Calculated properties

bare copper(111), dicarbonyl(cyclopentadienyl)cobalt adsorbed on a full inhibitor layer of butanethiol (bound by BuSH → C4H9S* + ½ H2; 6.1 per nm²), less one molecule per cell,, lateral cell area 1.48 nm², under 10 Pa of gas by transition-state theory on rev-vdW-DF2//r2SCAN+rVV10 (remark: not checked against measurements; with estimated vibrations) → log10 of the equilibrium fractional coverage by the intact molecule at 250 °C, ignoring reactions -10.1